Computed values

At the PBEsol ΔSCF on r2SCAN+rVV10 geometries level, a surface Al atom (bonded to 6 Ru and 3 Al, and to Cl of the adsorbate; level with the adsorbate-free surface's top heavy atom; one of 2 alike) beside reacted SiMe2Cl2 (split into C2H6Si (on Ru) and 2 × Cl (on Al and Ru)) on clean RuAl(110) (at a coverage of 1.00/nm²) (remark: its lab check passed, but had no case like this; other products may be lower) shows a core-level Al 2p3/2 binding-energy shift (relative to the substrate's own line) of 0.60 eV.
According to RPBE, GaP [F-43m, no. 216] ([111] tensile deformation with full transverse and shear relaxation) has a true tensile stress (at 14.2% tensile strain) of 12.5 GPa, a true tensile stress (at 15% tensile strain) of 12.5 GPa, a true tensile stress (at 16.2% tensile strain) of 12.1 GPa and a true tensile stress (at 17.5% tensile strain) of 11.6 GPa.
According to r²SCAN, a single K atom inserted into an organosilicate glass network (SiCOH) with a 2:3 ratio of methyl groups to Si atoms (q = +1, mean over supercells) (remark: the glass is a bond-switching model) has a Bader charge of K (at the transition state of migration) of 0.91 e, a net spin moment (at the transition state of migration) of 0 μB, a distance from K to its nearest atom (at the transition state of migration) of 2.55 Å and a strain energy of the glass (at the transition state of migration) of 0.40 eV.
According to HSE06-D3(BJ)//r2SCAN+rVV10, the reaction H* + H* → H2(g) (recombinative desorption) at an atom of a step's edge and a top atom bonded to it (Si-H and C-H) on H-terminated 4H-SiC(000-1) with bilayer steps (in-plane supercell area 2.62 nm²) (remark: not checked against measurements) has a reaction energy (to the separated products) of 3.04 eV, a reaction energy (to the adsorbed products, before desorption) of 2.92 eV and a desorption energy of the gaseous product of 0.12 eV.
At the r2SCAN+rVV10 level, the polar Pca2₁ phase of HfO<sub>2</sub> with 3.12 cat.% Mg and compensating vacancies on 1.56% of O sites ((111) film, -3% biaxial strain, one Hf<sub>31</sub>MgO<sub>63</sub> SQS, lowest-barrier unconstrained switching path found, 32 f.u.) shows a volume per cation site (at the transition state) of 32.07 Å³ and a calculated band gap (at the transition state) of 4.26 eV.
According to DD-PBE0, N on O's site in amorphous In-Ga-Zn oxide (In:Ga:Zn = 1:1:2) (at an O site originally bonded to Ga at 1.83 Å, Zn at 1.95 Å, Zn at 1.97 Å, Zn at 2.05 Å, Fermi level at the conduction band minimum, against ½N2 and ½O2) (remark: a learned potential made the glass; not checked against measurements, and a related check on crystals missed; a single hole may be bound too weakly; one site in one model) has a formation energy (charge 0) of 5.04 eV.
At the r2SCAN+rVV10 level, the NO/InP(110) adsorption system with a bare substrate (molecular adsorption, coverage 0.68 nm⁻²) (remark: a bond of the surface opens) shows a shortest bond from adsorbate N to surface In of 2.30 Å, a shortest bond from adsorbate O to surface In of 2.13 Å, a shortest bond from adsorbate N to surface P of 1.70 Å and a largest change in N-O bond length on adsorption of 0.256 Å.
According to r2SCAN+rVV10, Mg/Ti co-substituted Al<sub>0.67</sub>Sc<sub>0.33</sub>N in the layered hexagonal phase, kept flat, with cation-site fractions of 8.33% and 8.33%, respectively (fully relaxed, single Al<sub>24</sub>Sc<sub>16</sub>Ti<sub>4</sub>Mg<sub>4</sub>N<sub>48</sub> SQS) has an effective coordination number of Al of 4.5, a mean bond length of Al of 1.977 Å, an effective coordination number of Sc of 4.9, a mean bond length of Sc of 2.116 Å, an effective coordination number of Ti of 4.8 and a mean bond length of Ti of 2.002 Å.
At the rev-vdW-DF2 level, the band of the O-H stretch of weakly hydrogen-bonded OH bonded to Si (4 modes per cell) at the reacting site before the step O-H* + MoOCl4 → O-MoOCl3* + HCl on Q³ α-cristobalite SiO<sub>2</sub>(101) surface (4.9 SiOH nm⁻²) (1.6 nm² per periodic cell) (remark: not checked against measurements) shows an infrared intensity (per cell, field normal to the surface) of 66 km/mol.
At the transition-state theory on ωB97M-V//r2SCAN+rVV10 level, tricarbonyl(trimethylenemethane)ruthenium adsorbed on a full inhibitor layer of 2,2,6,6-tetramethyl-3,5-heptanedione (enol) (bound by Hthd + NH2* → C11H19O2* + NH3; 1.7 per nm²) on amorphous Si<sub>3</sub>N<sub>4</sub> film surface with NH<sub>2</sub> and NH site densities of 4.3 and 4.3 nm⁻², respectively (in-plane cell area 1.16 nm²) (remark: not checked against measurements; one patch of a glass that a learned potential made; the slab has a lower form; with estimated vibrations) shows a log10 of the rate constant of molecular desorption in s⁻¹ (150 °C) of 11.8 and a log10 of the rate constant of molecular desorption in s⁻¹ (250 °C) of 12.9.
According to RPBE on r2SCAN+rVV10 geometries, a short-circuited metal-insulator-metal stack (metal: Ir(111), insulator: wurtzite ZnO(0001)) (idealized single-domain stack with sharp interfaces, film of 8 cation planes, its in-plane lattice imposed on cubic close-packed Ir) (remark: the same calculation in HSE06 missed its lab check; carriers spilled into the film in r2SCAN+rVV10, so barriers and fields reflect a pinned band edge, not the interface) has an electron barrier (interface that the polarization points away from) of -0.56 eV, an electron barrier (interface that the polarization points toward) of 0.30 eV, a hole barrier (interface that the polarization points away from) of 1.47 eV and a hole barrier (interface that the polarization points toward) of 0.61 eV.
According to harmonic transition-state theory on optB88-vdW//rev-vdW-DF2, the reaction Ti(N(CH3)2)(NH3)(Cp)* → Ti(HN(CH3)2)(NH2)(Cp)* on N/Ti-terminated TiN(100) (remark: the same calculation in rev-vdW-DF2 missed its lab check on barriers; further bonds break past the saddle) has a log10 of the forward rate constant in s⁻¹ (200 °C) of 2.2, a log10 of the forward rate constant in s⁻¹ (300 °C) of 3.9, a log10 of the forward rate constant in s⁻¹ (400 °C) of 5.2 and a log10 of the backward rate constant in s⁻¹ (300 °C) of 4.1.